At the r2SCAN meta-GGA level, the neutral V_Sb defect in Sr₂SbBr (space group No. 166) (28-atom simulation cell) (remark: doubtful) shows a total magnetization of the cell of 0.249 μ_B and a largest local spin magnetic moment μ_spin of 0.003 μ_B.
According to r2SCAN+rVV10, the neutral V_Ge defect (site 1 of 2) in ZnKRbGe (space group No. 38) (32-atom simulation cell) (remark: doubtful: the moment doesn't fit the electron count, so bands are partly filled on this k-mesh) has a total magnetization of the cell of 0.750 μ_B and a largest local spin magnetic moment μ_spin of 0.036 μ_B.
At the HSE06 hybrid DFT level, a neutral Mo-on-Te antisite in W3MoSe6Te2 (space group Imm2) (24-atom cell) shows a total magnetization of the cell of 2 μ_B and a largest local spin magnetic moment μ_spin of 1.860 μ_B.
According to r2SCAN+rVV10, the Zn_Fe defect in naquite (iron monosilicide) (1 out of 16) (remark: doubtful: the moment doesn't fit the electron count, so bands are partly filled on this k-mesh) has a total magnetization of the cell of 12.29 μ_B and a largest local spin magnetic moment μ_spin of 1.665 μ_B.
According to r2SCAN+rVV10, the neutral V_Cr defect in HfCrCN (space group No. 8) (32-atom simulation cell) (remark: doubtful: the moment doesn't fit the electron count, so bands are partly filled on this k-mesh) has a total magnetization of the cell of 2.51 μ_B and a largest local spin magnetic moment μ_spin of 2.373 μ_B.
At the PBEsol+SOC level, Al substituting for Co in ScCo (space group Pm-3m) (1 in 16) (remark: doubtful: the moment doesn't fit the electron count, so bands are partly filled on this k-mesh) shows a total magnetization of the cell of 2.543 μ_B, a largest local spin magnetic moment μ_spin of 0.561 μ_B and a maximum on-site orbital magnetic moment (absolute value) of 0.030 μ_B.
According to BEEF-vdW, Cu substituting for Mg (next to 1 S and 3 Se) in Mg2Cd3S2Se3 (space group Cm) (1 in 6) (remark: doubtful: the moment doesn't fit the electron count, so bands are partly filled on this k-mesh) has a total magnetization of the cell of 0.666 μ_B and a largest local spin magnetic moment μ_spin of 0.224 μ_B.
At the DFT (PBEsol) level, the Ce_Mo defect in scheelite-type strontium molybdate(VI) (space group No. 88) (1 out of 4) shows a total magnetization of the cell of 2 μ_B and a largest local spin magnetic moment μ_spin of 0.384 μ_B.
According to DFT (PBEsol), the Co_Pt defect in L12 SnPt₃ (space group No. 221) (1 out of 24) (remark: doubtful) has a total magnetization of the cell of 1.431 μ_B.
According to r2SCAN+D3(BJ)-ATM, the Zn_Al defect (site 1 of 5) in Al₅GaP₄As₂ (space group No. 156) (dopant: Zn, 5%) (remark: doubtful: the moment doesn't fit the electron count, so bands are partly filled on this k-mesh) has a total magnetization of the cell of 0.552 μ_B and a largest local spin magnetic moment μ_spin of 0.056 μ_B.
According to r2SCAN0, a neutral Li vacancy (next to 4 Li and 4 Mg) in Li2MgSi (space group F-43m) (64-atom cell) (remark: doubtful) has a total magnetization of the cell of 3 μ_B.
According to rev-vdW-DF2, the neutral V_Ca defect in Al₂Ca₂Se₅ (space group No. 164) (36-atom simulation cell) (remark: doubtful) has a total magnetization of the cell of 0.218 μ_B and a largest local spin magnetic moment μ_spin of 0.071 μ_B.
According to optB88-vdW, the Se_Cl defect in LuLiRb₂Cl₆ (space group No. 225) (dopant: Se, 8.33%) has a total magnetization of the cell of 1 μ_B and a largest local spin magnetic moment μ_spin of 0.748 μ_B.
According to DFT (PBEsol), the neutral V_Pd defect in Ni₂PdSc (space group No. 123) (32-atom simulation cell) (remark: doubtful) has a total magnetization of the cell of 2.333 μ_B.
At the SCAN+rVV10 level, As substituting for S (site 2 of 3) in BeZn5S3Se3 (space group Cm) (1 in 9) shows a total magnetization of the cell of 1 μ_B and a largest local spin magnetic moment μ_spin of 0.226 μ_B.
According to WC, the Cd_Y defect in orthorhombic perovskite GaYO₃ (1 out of 8) has a total magnetization of the cell of 0.990 μ_B and a largest local spin magnetic moment μ_spin of 0.242 μ_B.
According to r2SCAN meta-GGA, the Zn_W defect in monoclinic wolframite-type cupric tungstate (1 out of 4) (remark: not the ground state) has a total magnetization of the cell of 2.002 μ_B and a largest local spin magnetic moment μ_spin of 0.982 μ_B.
At the r2SCAN+rVV10 level, Nb substituting for Mo in MoOCl4 (space group I4) (1 in 4) shows a total magnetization of the cell of 1 μ_B and a largest local spin magnetic moment μ_spin of 0.162 μ_B.
According to r2SCAN+D3(BJ)-ATM, Cu substituting for Pd in SrPdBi2O6 (space group R3) (1 in 4) has a total magnetization of the cell of 3 μ_B and a largest local spin magnetic moment μ_spin of 0.987 μ_B.
According to mBEEF, the neutral V_As defect (site 2 of 5) in Al₂In₄PAs₅ (space group No. 156) (36-atom simulation cell) (remark: doubtful) has a total magnetization of the cell of 1 μ_B.
At the PBEsol+D3(BJ) level, the neutral V_P defect (site 1 of 3) in ordered GaP₀.₃₇₅As₀.₆₂₅ (space group No. 8) (32-atom simulation cell) (remark: doubtful) shows a total magnetization of the cell of 0.000 μ_B and a largest local spin magnetic moment μ_spin of 0.000 μ_B.
At the r2SCAN+D3(BJ)-ATM level, the Zn_Li defect (site 2 of 3) in TaLi₇O₆ (space group No. 146) (1 out of 14) shows a total magnetization of the cell of 1 μ_B and a largest local spin magnetic moment μ_spin of 0.110 μ_B.
According to DFT-LDA, the Sb_Hf defect in a sheet of Zr₂HfS₆ (1 out of 4) (remark: doubtful: the k-mesh, or the interpolation on it, may be too coarse) has a total magnetization of the cell of 0.001 μ_B and a largest local spin magnetic moment μ_spin of 0.000 μ_B.
According to TM, the neutral V_Sb defect (site 5 of 5) in Ga₅InAsSb₅ (space group No. 156) (36-atom simulation cell) (remark: doubtful: the moment doesn't fit the electron count, so bands are partly filled on this k-mesh) has a total magnetization of the cell of 0.556 μ_B and a largest local spin magnetic moment μ_spin of 0.058 μ_B.